Computed values

crystal	space group	method	bulk elastic modulus [GPa]
K6NaCu7Te7	P63/m	r2SCAN+rVV10	35